Calculated properties

tetragonal SnNiCa (P4/nmm), +2% uniaxial strain parallel to [001] / DFT-HSE06 / DOS within ~0.2 eV of EF: 0.516 states/eV per atom
orthorhombic Zr2LaGe (Cmcm) / r2SCAN+SOC / DOS within ~0.2 eV of EF: 1.066 states/eV per atom
orthorhombic AuAgPt2W2 (Imma) / DFT-PBEsol / computed energy band gap: 0.00 eV
C11b Cr2Al (I4/mmm), +1% uniaxial strain along [001] / r2SCAN+rVV10 / DOS within ~0.2 eV of EF: 0.768 states/eV per atom / Fermi velocity averaged over the Fermi surface: 3.086 10⁵ m/s / E_strain: 0.862 meV atom⁻¹ / uniaxial normal stress (compression negative): 2.441 GPa
tetragonal Mn5WHf4 (P4/mmm) / DFT-PBEsol / B0: 194 GPa
triclinic C14H16N2O6 (P-1), P = 4 GPa / r2SCAN+D3(BJ) (remark: without LO-TO splitting) / ω_max(Γ): 3649 cm-1
CaTeO4 (I41/a) / DFT-PBEsol / single-crystal elastic constant C33: 128.6 GPa / single-crystal elastic constant C44: 24.56 GPa / ν_VRH: 0.335 / longitudinal sound speed in the polycrystalline material: 5.066 km/s / transverse acoustic velocity vT in polycrystalline form: 2.524 km/s / θD from the mean sound velocity: 358.6 K
hexagonal Pd3Nb4 (P6/mmm) / DFT-PBEsol / B0: 215 GPa
cubic Al2CoRh (Pm-3m) / DFT-PBEsol / DOS within ~0.4 eV of EF: 0.377 states/eV per atom / DOS spin polarization near EF: 7.86 % / largest local magnetic moment (spin contribution): 0.351 Bohr magnetons / energy relative to the ordered Fm-3m structure: -12.56 meV atom⁻¹
monoclinic IrNiZr4Ge2Si2 (Cm) / PET-OMat-S (machine-learned potential) / wavenumber of the lowest-lying optical phonon at the Brillouin zone centre (negative if imaginary): 92.60 cm-1
triclinic Sc2Si4O11 (P-1), -1.6% uniaxial strain parallel to [100] / r2SCAN+rVV10 (remark: doubtful) / hole eff. mass (directional harmonic avg.): 5.474 m0
orthorhombic In2PdNi (Pmm2), biaxial ε∥ = -1%, (001) plane / GAM / DOS within ~0.4 eV of EF: 0.428 states/eV per atom / E_strain: 2.538 meV atom⁻¹ / mean in-plane stress (negative in compression): -2.241 GPa
Hf4AlC2Te (P-6m2) / DFT-HSE06 / computed energy band gap: 0.00 eV
rhombohedral Cu4Pt3 (R3m) / PET-OMat-S (machine-learned potential) / cell volume per atom: 13.7 A^3/atom
orthorhombic Co3Ba2P3 (Immm) / MACE-MPA-0 (machine-learned potential) (remark: without LO-TO splitting) / ω_max(Γ): 537 cm-1
Co2Pt2Cu3 (C2/m), +0.75% biaxial strain in the (001) plane / DFT-HSE06 / total magnetic moment per atom: 0.69 μB/atom